Computed values

α-TiO; MACE-MPA-0 (machine-learned potential); E_f -2.58 eV/atom; vs experimental value: formation enthalpy = -542.7 kJ/mol, or -2.812 eV/atom (monoclinic, 298 K)
WTiN2 [P-6m2, #187]; PET-OMAD-S (machine-learned potential); E_f -1.05 eV/atom
CaLiSb [P4/nmm, #129]; DFT (PBE) (remark: doubtful: it includes the strain energy of another functional's geometry); E_f -0.93 eV/atom
ordered Ta0.5Nb0.5P [P3m1, #156]; DFT (PBE); E_f -0.16 eV/atom
ordered HfSi0.5Ge0.5 [Pmmm, #47]; MACE-MPA-0 (machine-learned potential); E_f -0.45 eV/atom
Cu2NiRu [P4/mmm, #123]; DFT (PBEsol); E_f 0.30 eV/atom
GeSb2Se2Te2 [Imm2, #44]; MACE-MPA-0 (machine-learned potential); E_f -0.10 eV/atom
AlScYN3 [C2/m, #12]; SCAN (remark: doubtful: it includes the strain energy of another functional's geometry); E_f -1.73 eV/atom
AlMnLa2O6 [C2/m, #12]; SCAN (remark: doubtful: it includes the strain energy of another functional's geometry); E_f -3.38 eV/atom
NiCo2Mn3Ge6 [Cmmm, #65]; DFT (PBEsol); E_f -0.23 eV/atom
Na4SrTe2F2 [P4/mmm]; PBE+D4; E_f -1.57 eV/atom
FeNi3AgAl3 [P4mm]; WC; E_f -0.37 eV/atom
Ni7Hf4Ge6 [Im-3m, #229]; PET-OMat-S (machine-learned potential); E_f -0.58 eV/atom
Be2TiGeO6 [R3]; DFT (PBEsol) (remark: doubtful: it includes the strain energy of another functional's geometry); E_f -2.32 eV/atom
ordered In0.5Ga0.25Al0.25As [R3m, #160]; PBE+D3(BJ); E_f -0.25 eV/atom
TaTiO4 [R-3m, #166]; BLYP (remark: doubtful: it includes the strain energy of another functional's geometry); E_f -2.81 eV/atom